Calculated properties

Within PBEsol+D3(BJ), BeCu2SnSe3S in P1 (remark: doubtful: the gap is so narrow that the bands may be inverted) is found to have an electron band mass of 0.06 m₀.
Within rVV10, monoclinic KH₂I in P2₁/m, #11 is found to have an electron band mass of 0.46 m₀.
Within optB86b-vdW, trigonal Ta₃NaK₂O₉ in P3̄m1, #164 is found to have an electron band mass of 0.40 m₀.
Mg5Se2STe2 in Cm was studied in DFT-PBEsol, where its electron band mass equals 0.19 m₀.
Within r2SCAN+D3(BJ)-ATM, trigonal Sn₂SiS₃Se₃ in P3m1, #156 is found to have an electron band mass of 0.49 m₀.
Within DFT (LDA), triclinic BiHgKBr₃Cl₃ in P1, #1 is found to have an electron band mass of 0.74 m₀.
Within rev-vdW-DF2, tetragonal TiGeO₄ in I4̄m2, #119 (+2.4% biaxial strain in (001), no Poisson relaxation) (remark: doubtful) is found to have an electron band mass of 1.06 m₀.
Within DFT-PBEsol, cubic PbZr₃Ca₄O₁₂ in Im3̄m, #229 is found to have an electron band mass of 0.35 m₀.
NaLiGa2S4 in I-4 was studied in GAM, where its electron band mass equals 0.36 m₀.
Within DFT-HSE06, monoclinic Sc₅BN₆ in P2/m, #10 is found to have an electron band mass of 0.27 m₀.
monoclinic InSc₄YN₆ in Pm, #6 was studied in DFT-r2SCAN, where its electron band mass equals 0.31 m₀.
CsLaTe2O8 in P-3m1 was studied in BEEF-vdW, where its electron band mass equals 0.79 m₀.
Within HISS, KLiMg3O4 in Cm is found to have an electron band mass of 0.43 m₀.
Within DFT-PBEsol, Sr4TeSe3 in Pmmm (remark: doubtful) is found to have an electron band mass of 0.36 m₀.
tetragonal ZnPbCd₂Se₄ in I4̄2m, #121 was studied in DFT-r2SCAN, where its electron band mass equals 0.31 m₀.
tetragonal Mn₂OSe in I4̄2d, #122 was studied in DFT-HSE06 (remark: not the ground state), where its electron band mass equals 0.15 m₀.
cubic AlAsO₄ in F4̄3m, #216 was studied in DFT-PBEsol, where its electron band mass equals 0.51 m₀.
Ba3Mg3Sb2AsH3 in R3 was studied in HISS, where its electron band mass equals 0.35 m₀.
Within rVV10, rhombohedral AlBiSb₂S₆ in R3m, #160 is found to have an electron band mass of 0.23 m₀.
monoclinic Zn₂PbCs₂Se₃S in Cm, #8 was studied in rev-vdW-DF2 (remark: doubtful), where its electron band mass equals 0.48 m₀.
rhombohedral ordered Mg₀.₄Zn₀.₆O in R3m, #160 was studied in LDA+U, where its electron band mass equals 0.26 m₀.
orthorhombic ZnAuCsTe₂ in Cmme, #67 was studied in DFT-PBEsol (remark: doubtful), where its electron band mass equals 0.26 m₀.
Within DFT-PBEsol, triclinic In₂Sr₂Si₂PN₅ in P1, #1 is found to have an electron band mass of 0.30 m₀.
MgAlGaSnAs4 in I-4 was studied in DFT-r2SCAN, where its electron band mass equals 0.09 m₀.